{"formula": "Hf₃Ni₂RhAl₃", "sg": "P6̄2m", "xc": "r2SCAN meta-GGA", "single-crystal elastic constant C11 [GPa]": 243, "single-crystal elastic constant C12 [GPa]": 94.3, "single-crystal elastic constant C13 [GPa]": 146, "single-crystal elastic constant C33 [GPa]": 182, "single-crystal elastic constant C44 [GPa]": 106}